When Hg (solid, R-3m) is measured, the density is 14.6 g/cm³. According to PBEsol, Hg (P6₃/mmc) has a unit-cell parameter a of 3.185 angstrom, a lattice constant c of 10.68 angstrom, a volumetric mass density of 14.20 g/cc, a mean distance to the closest neighbouring atom of 3.185 angstrom and a minimum interatomic distance of 3.185 angstrom.
At the PBEsol level, Sr₂CuWO₆(100) surface (I4/m) (5.4 Å film) shows a net spin moment of 0.10 Bohr magnetons per atom.
According to r²SCAN, CrFe₃Ir₄(100) surface (I4/mmm) (7.5 Å film) (remark: doubtful: it includes the strain energy of another functional's geometry) has an E_surf of 2.99 J m-2.
At the DD-RSH-CAM level, In substituting for Ag in AgNCO (P21/m) (1 in 8) shows a theoretical widest gap in the density of states around EF of 5.079 eV and a theoretical energy gap between occupied and unoccupied states of 5.079 eV.
At the PBEsol+DMFT level, a film with its surfaces parallel to the (100) planes of Fe₂RhAu (about 8 Å thick ({110} on the underlying tetragonal axes), with Zn for the outermost Au) shows a theoretical VBM–CBM gap of 0.00 eV.
At the HSEsol level, the (110) surface of Ba2MgBi2 (Cmc21) (9.6 Å film) shows a conduction band minimum below the vacuum level of 2.12 eV.
At the HISS level, Au2SnBi (P-6m2) (remark: doubtful) shows an average Fermi velocity of 9.532 10⁵ m/s.
According to r²SCAN, a neutral H interstitial in rock-salt YSe (Fm-3m) (32-atom cell) has a density of states within about 0.4 eV of the Fermi energy of 0.487 states/eV per atom.
At the r²SCAN level, a neutral missing Se atom in Y₈PtSe₃S₄ (R3̄m) (32-atom cell) shows an average outward displacement of the defect's nearest neighbors of -0.056 angstrom and a maximum displacement of a host atom from its unrelaxed position of 0.068 angstrom.
According to PBEsol, a neutral missing Ga atom in InGaAl₄Sb₆ (Pm) (48-atom cell, from the pure elements) (remark: doubtful) has a ΔEf of 1.97 eV.
According to PET-OMAD-S (machine-learned potential), ScCuAgAl3 (P63/mmc) has a G_Hill of 59.66 GPa, an E_VRH of 149.2 GPa, a largest normal-mode wavenumber at the simulation cell's Brillouin-zone center of 488.6 cm^-1, a VRH Poisson's ratio of 0.251, a polycrystalline longitudinal elastic wave velocity vl of 6.009 km/s and a polycrystalline shear wave velocity of 3.466 km/s.
According to PET-OMat-S (machine-learned potential), a neutral missing As atom in CuIn₃As₂Se₂ (P4̄m2) (32-atom cell, from the pure elements) has a ΔEf of 2.07 eV.